First-principles data

Compound & Case & Theory & Remark & Result \\
\hline
bixbyite In2O3 & pair made of an oxygen interstitial and titanium substituting for indium, charge -1, C1 symmetry, local vibrational mode: the 3rd highest of 4 & DFT (r2SCAN) & - & share of the mode's kinetic energy (on an O 2.38 Å from the defect's O) 0.61; share of the mode's kinetic energy (on the defect's O) 0.12; share of the mode's kinetic energy (on an O 2.48 Å from the defect's O) 0.11 \\
cubic GaAs & pair made of the arsenic vacancy and silicon substituting for arsenic, charge 0, C1 symmetry, local vibrational mode: the highest of 3 & DFT (r2SCAN) & - & share of the mode's kinetic energy (on the defect's Si) 0.79; share of the mode's kinetic energy (on a Ga 2.35 Å from the defect's Si) 0.12; share of the mode's kinetic energy (on a Ga 2.37 Å from the defect's Si, the higher in share of 2 such) 0.04; share of the mode's kinetic energy (on a Ga 2.37 Å from the defect's Si, the lower in share of 2 such) 0.03; angle of the motion from a ⟨100⟩ direction (for the defect's Si) 15 degrees \\
alpha-quartz GeO2 & pair made of phosphorus substituting for germanium and aluminum substituting for germanium, charge 0, C1 symmetry, local vibrational mode: the 4th highest of 12, mainly a stretch of O-P & DFT (r2SCAN) & may lie within the host's longitudinal optical band & share of the mode's kinetic energy (on an O 1.56 Å from the defect's P) 0.65; share of the mode's kinetic energy (on the defect's P) 0.15; share of the mode's kinetic energy (on an O 1.50 Å from the defect's P) 0.04; share of the mode's kinetic energy (on an O 1.55 Å from the defect's P) 0.03 \\
β-Ga2O3 & pair made of silicon substituting for gallium and calcium substituting for gallium, charge 0, at a 6-fold site of Ga and a 4-fold site of Ga, C1 symmetry, local vibrational mode: the 3rd highest of 4, mainly a stretch of O-Si & DFT (r2SCAN) & may lie within the host's longitudinal optical band & share of the mode's kinetic energy (on an O 1.66 Å from the defect's Si, the higher in share of 2 such) 0.47; share of the mode's kinetic energy (on the defect's Si) 0.32; share of the mode's kinetic energy (on an O 1.66 Å from the defect's Si, the lower in share of 2 such) 0.05; share of the mode's kinetic energy (on an O 1.61 Å from the defect's Si) 0.03 \\